Simulation summary

formula; space group; case; theory; remark; result
P vacancy near the HfO₂/In-terminated InP(001) interface; -; 4.9 Å into the InP from interface 2, the lower cation-terminated (001) face of InP against HfO2, at a site bonded to 4 In; hybrid DFT (HSE06); one site in one model; "net spin magnetic moment in charge state -1 0.00 Bohr magnetons; d(In–In), shortest across the vacancy in the -1 charge state 3.05 Å"
thermal ALD of RuSi on Ru/Si-terminated CsCl-type RuSi(110) from Ru(dmbd)(CO)3, then SiH4, then H2; -; doses: 10 Pa for 2 s then 100 Pa for 10 s then 100 Pa for 10 s, with 5 s purges, dmbd: 2,3-dimethylbutadiene; a mean-field microkinetic model on optB88-vdW//rev-vdW-DF2 (worse than guessing on published processes); "this model missed its lab check; growth from the precursor alone may be false; the model has no sink for the precursor's carbon, so any that stays limits growth; no growth of RuSi; that may be false, as this functional puts deposition too far uphill"; "net Ru atom uptake per ALD cycle at 100 °C 0.00 atoms/nm²; net Si atom uptake per ALD cycle at 100 °C 0.00 atoms/nm²"
initially bare 4H-SiC(112̄0) after adsorption of 3.7 HCl per nm²; -; 1.07 nm² cell; r²SCAN+rVV10; -; "pre-modification mean Bader charge of surface Si that becomes bonded to 1 added Cl 2.76 e; mean atoms-in-molecules (AIM) Bader charge after the modification for surface Si having 1 added Cl in its coordination shell 2.95 e; initial mean bond distance to back-bonded C neighbors, intact bonds, for surface Si that takes up 1 added Cl 1.796 Å; average backbond length to C after the modification for surface Si bound to 1 of the added Cl (intact backbonds only) 1.849 Å"
amorphous oxide of In and Ga in the atomic ratio 1:2; -; "O atom (bonded to 2 In and 1 Ga; 3.38 Å from the defect) at interstitial H (charge +1; as a hydroxyl; nearest metals Ga at 2.5 Å, In at 2.6 Å, Ga at 2.6 Å, In at 2.7 Å and In at 2.9 Å)"; DFT (r2SCAN); "such values missed their lab check; a learned potential made the glass"; "¹⁷O C_Q 4.38 MHz; quadrupolar asymmetry parameter ηQ 0.22"
zinc blende Si₀.₅Ge₀.₅; -; chromium interstitial defect (Crᵢ), an ordered alloy, charge +1, spin 5/2, about Td symmetry, nucleus: Ge with 4 Si at 2.40 to 2.46 Å and 1 Cr at 2.82 Å, 2.82 Å from the atom with the most spin, mean of 6 alike; DD-PBE0 on HSE06 geometries; -; spin-up minus spin-down electron count in the atom's Voronoi cell 0.055 electrons
H-containing amorphous SiBCN (8 at.% H, simulated as Si₂₈B₂₄N₅₄C₈H₁₀); -; reaction B-C + CH3OH → B-OCH3 + H-C of one molecule with one B-C bond, at one 1.6 Å bond picked as typical, with the attacked B bonded to 2 N and 1 C, and the leaving C to 2 B and 2 Si at angles of 92°, 118° and 121° to the bond; r²SCAN on r²SCAN+rVV10 geometries; "barely checked against measurements; the glass is a bond-switching model; this glass's gap and easiest reactions may be those of defects; probably about 0.2 eV too low, to judge by coupled cluster on molecules"; ΔE‡ (relative to the separated gas molecule and glass) 2.85 eV
amorphous oxide of In and Zn in the atomic ratio 1:2; -; "O atom (bonded to 2 In and 2 Zn; 3.99 Å from the defect) at interstitial H (charge +1; as a hydroxyl; nearest metals Zn at 2.5 Å, Zn at 2.5 Å, Zn at 2.7 Å, Zn at 2.7 Å and In at 2.8 Å)"; DFT (r2SCAN); "not checked against measurements; a learned potential made the glass; without the cell's charged background, about 0.2 eV higher per unit of positive charge; with the core hole its sign may differ"; "O 1s binding energy shift in the initial-state approximation, relative to the O mean in the pristine film 0.00 eV; initial-state O 1s core-level binding energy shift relative to the same atom in the defect-free structure 0.30 eV"
monoclinic ZrO₂; P2₁/c, no. 14; chlorine atom occupying an oxygen lattice site complexed with a magnesium atom occupying a zirconium lattice site (Cl_O–Mg_Zr), charge -2, spin 1/2, on the O site with 3 Zr at a mean 2.09 Å, about C1 symmetry, nucleus: Zr with 7 O at 2.03 to 2.28 Å, 3.98 Å from the atom with the most spin; hybrid DFT (HSE06); "hardly checked against measurements for such a metal; much of the isotropic part may be the PAW potential's error; the isotropic part is numerically unsure by about 3 MHz; the orbital term is left out, and may be large; the isotropic part lacks core polarization"; ⁹¹Zr Fermi contact term A_iso 5.51 MHz
ordered Hf₀.₅Zr₀.₅O₂; Pc, no. 7; aluminum atom occupying a zirconium lattice site complexed with a tungsten atom occupying a hafnium lattice site (Al_Zr–W_Hf), polar orthorhombic phase, Hf and Zr in alternate (001) planes, charge -2, spin 3/2, about C1 symmetry, nucleus: W with 6 O at 2.08 to 2.24 Å, part of the defect and with the most spin; PBEsol on HSE06 geometries; "transition-metal guests' couplings missed their lab check; much of the isotropic part may be the PAW potential's error; the PAW potential made test molecules' isotropic parts too large; the orbital term is left out, and may be large; the isotropic part lacks core polarization"; isotropic hyperfine parameter a for ¹⁸³W -73.8 MHz
carbon interstitial near the interface of nitrided SiO₂ on polar 4H-SiC surfaces; -; 0.6 Å into the amorphous SiO2 from interface 2, the C face, (000-1), of 4H-SiC against nitrided SiO2, bonded to 2 C at charge +2, bonded to 1 C + 3 Si at charge -2; hybrid DFT (HSE06); "one site in one model; its depth differs with its charge; this method missed its lab check"; C1̄3 isotropic hyperfine constant (A_iso) on the maximum-spin atom, charge state -1 56.2 MHz
Mo; Im3̄m, no. 229; pair of substitutional manganese (replacing molybdenum) and interstitial oxygen atoms, 108-site supercell; DFT (r2SCAN); -; distance between the manganese and oxygen atoms in the most energetically favorable arrangement found 1.88 Å
gas-phase oxidative addition WCp2 + CH3OH → WH(CH3O)Cp2; -; -; transition-state theory with Eckart tunneling on PBE0-D3(BJ)//ωB97X-D3(BJ); "the same calculation in ωB97M-V missed its lab check on rates; needs a change of spin, so may be far slower; another path, which needs no crossing of spins, may set the rate; may be far slower at low pressure; strong spin-orbit coupling is left out"; "common logarithm of the limiting high-pressure second-order rate constant in cm³/(molecule·s) at 100 °C via the singlet pathway -17.6; common logarithm of the limiting high-pressure second-order rate constant in cm³/(molecule·s) at 200 °C via the singlet pathway -17.1; common logarithm of the limiting high-pressure second-order rate constant in cm³/(molecule·s) at 300 °C via the singlet pathway -16.6; common logarithm of the limiting high-pressure second-order rate constant in cm³/(molecule·s) at 400 °C via the singlet pathway -16.3"
O-vacancy defect near the interface between Al₂SiO₅ and GaN(0001); -; 0.8 Å into the amorphous Al2SiO5 from interface 1, the Ga face, (0001), of GaN against Al2SiO5, total charge 0, reaction: the O vacancy + H2 → 2 H on its cations; RPBE + transition-state theory with a kT/h prefactor; "one path at one site in one model; not checked against measurements"; "log10(k_rev/s⁻¹) with zero-point energy correction at 125 °C -1.8; log10(k_rev/s⁻¹) with zero-point energy correction at 400 °C 4.4"
Ir; Fm3̄m, no. 225; substitutional calcium atom (Ca_Ir); DFT (r2SCAN); not checked against measurements; solution energy of Ca relative to bulk Ca 0.62 eV
Hf₂Si₂O₅N₂ in the amorphous state; -; reaction Si-N + H2 → Si-H + H-N of one molecule with one Si-N bond, at one 1.69 Å bond picked as typical, with the attacked Si bonded to 2 O and 2 N, and the leaving N to 3 Si at angles of 120° and 151° to the bond; PBE0-D3(BJ) on r²SCAN+rVV10 geometries; "not checked against measurements; a learned potential made the glass; the search is unsure in glasses with a metal"; energy of the pre-reaction complex relative to the gas-phase molecule and the bare glass -0.31 eV
amorphous In-Ga-Zn oxide (In:Ga:Zn = 5:1:6); -; "Ga atom (bonded to 4 O; 3.83 Å from the defect) at an O vacancy holding one H (charge +1; as H on metal; the missing O was bonded to 2 In and 2 Zn; nearest metals Zn at 2.0 Å, In at 2.1 Å, In at 2.1 Å, Ga at 3.7 Å and Ga at 3.7 Å)"; LAK on r²SCAN geometries; "such values missed their lab check; a learned potential made the glass; includes a lasting rearrangement of the glass"; ⁷¹Ga C_Q 12.0 MHz
gaseous PI3; -; name: phosphorus triiodide; binary-encounter-Bethe (BEB) theory on Hartree-Fock orbitals with an ωB97M-V threshold; this method missed its lab check; total electron-impact ionization cross section at the peak 18.8 Å²
aqueous [CeF3(OH)(H2O)3]; -; pentagonal bipyramidal, singlet; B3LYP-D4/C-PCM with 12 explicit outer waters; -; "mean Ce–F bond distance 2.174 Å; mean Ce–O(hydroxido) bond length 2.194 Å; average cerium–water bond length 2.507 Å; number of solute–outer water hydrogen bonds with the solute as donor 7; number of hydrogen bonds accepted from outer-sphere water molecules 4"
β-Si₃N₄(101̄0) with NH₂ and NH coverages of 4.5 and 4.5 nm⁻²; -; etch step (*N)3Si(NH2) + HF(g) + H2O(g) → (*N)3SiF + H2O(g) + NH3(g) (HF replacing NH2, with H2O as the proton's relay), 1.32 nm² cell; transition-state theory on HSE06-D3(BJ)//r²SCAN+rVV10 with a ωB97M-V cluster correction; "r2SCAN+rVV10 missed its lab check on barriers; a proton is already shared or passed in the adsorbed state"; "log base 10 of the per-second reaction rate constant of the adsorbed species at 25 °C -0.1; log base 10 of the per-second reaction rate constant of the adsorbed species at 250 °C 6.0; log base 10 of the per-second reaction rate constant of the adsorbed species at 600 °C 9.3"
[Ni(C₆H₅N₃)₂(H₂O)₄]²⁺(aq); -; "octahedral, triplet, ligand bound by 2 ring N, protonated at ring N ×2; ligand, in any protonation state: benzotriazole"; ωB97M-V/SMD//B3LYP-D4 with no outer waters; -; "ε_HOMO -9.280 eV; LUMO energy level (E_LUMO, potentially a diffuse state) 0.150 eV; ΔG_solv (implicit solvent) -723.6 kJ mol⁻¹; dipole moment about the center of mass 10.46 D"
amorphous oxide of In and Ga in the atomic ratio 3:1; -; "O atom (bonded to 3 In and 1 Ga; 3.68 Å from the defect) at interstitial H (charge +1; as a hydroxyl; nearest metals In at 2.5 Å, In at 2.7 Å, In at 2.9 Å, In at 3.0 Å and In at 3.1 Å)"; DFT (r2SCAN); "not checked against measurements; a learned potential made the glass; without the cell's charged background, about 0.2 eV higher per unit of positive charge; with the core hole its sign may differ"; "O 1s binding energy shift in the initial-state approximation, relative to the O mean in the pristine film 0.47 eV; initial-state O 1s core-level binding energy shift relative to the same atom in the defect-free structure 0.11 eV"
hydroxylated hexagonal La2O3(0001), with 10.0 OH per nm²; -; "surface O atom (bonded to H and 2 La, and to Al of the adsorbate; donating an H bond to O; 0.1 Å above the adsorbate-free surface's top heavy atom) beside the adsorbed product of the step O-AlMe2* + H2O → O-AlMe(OH)* + CH4 (earlier: AlMe3 monomer binds at O-H and loses Me as CH4), coverage 0.83 per nm²"; HSE06 ΔSCF on r²SCAN+rVV10 geometries; "its lab check passed, but had no case like this; one of several forms of this termination; the surface is metastable, as it has a lower form; the product may have lower forms; a little less sure, as it converged slowly"; O 1s BE (vs. E_vac of the adsorbate-free surface, one-point calibration to experiment) 535.23 eV
an intermediate of the gas-phase protolysis Rh(hfac)(CO)2 + N2H4 → Rh(NH2NH)(CO)2 + Hhfac; -; "singlet, whose only reacting bonds are the old H-N and the new Rh-N; Hhfac: hexafluoroacetylacetone (enol), hfac: hexafluoroacetylacetonate"; ωB97X-D3(BJ); -; "S − ΣS(free reactants) at 298 K, 1 bar -146.1 J/(mol K); q_Hirshfeld (first reactant fragment) -0.35 e"
Hf(HCl)(NH₂)Cl* dissociation into Hf(NH₂)Cl* and HCl* on the Hf/N-terminated HfN(100) surface; -; -; optB88-vdW//rev-vdW-DF2; "the same calculation in rev-vdW-DF2 missed its lab check; freeing the products takes more than this barrier; a reactant or product has no intact minimum; further bonds break past the saddle"; activation barrier relative to the adsorbed reactant 0.15 eV